First-principles data

InZn$_{4}$Ag$_{3}$La$_{2}$ [P$\bar{4}$m2], neutral La on the Zn site (La$_{\mathrm{Zn}}$) (site 1 of 3), 30 atoms per supercell by r2SCAN → average displacement of first-nearest-neighbor atoms away from the defect site 0.264 Å, maximum host-atom displacement Δr$_{max}$ 0.270 Å
PdAuIn4 [P4/mmm], neutral Au-on-Pd antisite, 24-atom cell by r2SCAN → average displacement of first-nearest-neighbor atoms away from the defect site 0.060 Å, maximum host-atom displacement Δr$_{max}$ 0.060 Å
TaSiC2 [P-4m2], neutral C-on-Si antisite, 32-atom cell by r2SCAN → average displacement of first-nearest-neighbor atoms away from the defect site -0.256 Å, maximum host-atom displacement Δr$_{max}$ 0.364 Å
Co$_{3}$Ru$_{4}$Mo [Cmm2], neutral Mo on the Co site (Mo$_{\mathrm{Co}}$) (site 2 of 2), 32 atoms per supercell by PBEsol → average displacement of first-nearest-neighbor atoms away from the defect site 0.033 Å, maximum host-atom displacement Δr$_{max}$ 0.051 Å
TiNb2Sb [P42/mmc], neutral Sb-on-Ti antisite, 32-atom cell by r2SCAN → average displacement of first-nearest-neighbor atoms away from the defect site 0.061 Å, maximum host-atom displacement Δr$_{max}$ 0.194 Å
ruthenium(III) iodide (RuI$_{3}$) [P6$_{3}$/mcm], neutral I on the Ru site (I$_{\mathrm{Ru}}$), 24 atoms per supercell by r2SCAN+D3(BJ) → average displacement of first-nearest-neighbor atoms away from the defect site 0.388 Å, maximum host-atom displacement Δr$_{max}$ 0.472 Å
Ta3Mo3C4 [P4mm], neutral Ta vacancy (site 2 of 3), 40-atom cell by r2SCAN → average displacement of first-nearest-neighbor atoms away from the defect site -0.021 Å, maximum host-atom displacement Δr$_{max}$ 0.190 Å
Al$_{2}$Ga$_{2}$In$_{3}$P$_{7}$ [R3m], neutral vacant Ga site (Va$_{\mathrm{Ga}}$) (site 1 of 2), 42 atoms per supercell by r2SCAN → average displacement of first-nearest-neighbor atoms away from the defect site -0.653 Å, maximum host-atom displacement Δr$_{max}$ 2.208 Å
SnHfPb$_{2}$O$_{6}$ [R3], neutral vacant Pb site (Va$_{\mathrm{Pb}}$) (site 1 of 2), 30 atoms per supercell by HSE06 → average displacement of first-nearest-neighbor atoms away from the defect site 0.087 Å, maximum host-atom displacement Δr$_{max}$ 0.571 Å
Si$_{5}$Ge$_{4}$Sn [C2], neutral Sn on the Si site (Sn$_{\mathrm{Si}}$) (next to 1 Ge, 2 Si and 1 Sn), 40 atoms per supercell by r2SCAN → average displacement of first-nearest-neighbor atoms away from the defect site 0.172 Å, maximum host-atom displacement Δr$_{max}$ 0.180 Å
MnAg$_{2}$SbSe$_{4}$ [Pmn2$_{1}$], neutral vacant Se site (Va$_{\mathrm{Se}}$) (site 1 of 3), 32 atoms per supercell by r2SCAN → average displacement of first-nearest-neighbor atoms away from the defect site 0.648 Å, maximum host-atom displacement Δr$_{max}$ 1.581 Å
Bi$_{4}$Au$_{2}$Rh [C2/m], neutral vacant Rh site (Va$_{\mathrm{Rh}}$), 28 atoms per supercell by r2SCAN → average displacement of first-nearest-neighbor atoms away from the defect site 0.021 Å, maximum host-atom displacement Δr$_{max}$ 0.521 Å
PtZrHfTe$_{6}$ [P3m1], neutral vacant Te site (Va$_{\mathrm{Te}}$) (site 2 of 6), 36 atoms per supercell by r2SCAN+D3(BJ) → average displacement of first-nearest-neighbor atoms away from the defect site 0.410 Å, maximum host-atom displacement Δr$_{max}$ 0.485 Å
Co$_{4}$NbZr [F$\bar{4}$3m], neutral vacant Nb site (Va$_{\mathrm{Nb}}$), 24 atoms per supercell by r2SCAN → average displacement of first-nearest-neighbor atoms away from the defect site -0.014 Å, maximum host-atom displacement Δr$_{max}$ 0.523 Å
MgB$_{2}$F$_{8}$ [C2/m], neutral vacant F site (Va$_{\mathrm{F}}$) (site 1 of 3), 33 atoms per supercell by r2SCAN+D3(BJ) → average displacement of first-nearest-neighbor atoms away from the defect site -0.332 Å, maximum host-atom displacement Δr$_{max}$ 0.347 Å
Al$_{4}$InZn$_{3}$Sr$_{2}$ [P$\bar{4}$m2], neutral vacant Al site (Va$_{\mathrm{Al}}$) (site 3 of 3), 30 atoms per supercell by r2SCAN → average displacement of first-nearest-neighbor atoms away from the defect site -0.054 Å, maximum host-atom displacement Δr$_{max}$ 0.375 Å
ZrPtCuAl [F-43m], neutral Cu vacancy, 32-atom cell by r2SCAN → average displacement of first-nearest-neighbor atoms away from the defect site -0.036 Å, maximum host-atom displacement Δr$_{max}$ 0.107 Å
Ti2MnRh2CuGa2 [P-4m2], neutral Cu vacancy, 32-atom cell by r2SCAN → average displacement of first-nearest-neighbor atoms away from the defect site -0.022 Å, maximum host-atom displacement Δr$_{max}$ 0.084 Å
Al$_{2}$NbTi$_{5}$C$_{4}$ [P3m1], neutral vacant Al site (Va$_{\mathrm{Al}}$) (next to 6 Al and 6 Ti), 48 atoms per supercell by r2SCAN → average displacement of first-nearest-neighbor atoms away from the defect site 0.004 Å, maximum host-atom displacement Δr$_{max}$ 0.066 Å
V$_{2}$OF$_{4}$ [P$\bar{1}$], neutral vacant F site (Va$_{\mathrm{F}}$) (3-fold site), 28 atoms per supercell by HSE06 → average displacement of first-nearest-neighbor atoms away from the defect site 0.096 Å, maximum host-atom displacement Δr$_{max}$ 0.450 Å
NiAgSO$_{4}$F [P$\bar{1}$], neutral vacant Ni site (Va$_{\mathrm{Ni}}$) (site 1 of 2), 32 atoms per supercell by r2SCAN → average displacement of first-nearest-neighbor atoms away from the defect site 0.100 Å, maximum host-atom displacement Δr$_{max}$ 0.406 Å
Zn$_{7}$MgO$_{8}$ [R3m], neutral vacant O site (Va$_{\mathrm{O}}$) (site 4 of 8), 48 atoms per supercell by HSE06 → average displacement of first-nearest-neighbor atoms away from the defect site -0.163 Å, maximum host-atom displacement Δr$_{max}$ 0.231 Å
Cu$_{5}$Pt$_{2}$Mn [Pbam], neutral vacant Pt site (Va$_{\mathrm{Pt}}$), 32 atoms per supercell by r2SCAN → average displacement of first-nearest-neighbor atoms away from the defect site -0.038 Å, maximum host-atom displacement Δr$_{max}$ 0.083 Å
AlAg$_{2}$Y$_{3}$ [P$\bar{3}$m1], neutral Al on the Y site (Al$_{\mathrm{Y}}$) (next to 5 Ag, 3 Al and 6 Y), 36 atoms per supercell by r2SCAN → average displacement of first-nearest-neighbor atoms away from the defect site -0.171 Å, maximum host-atom displacement Δr$_{max}$ 0.426 Å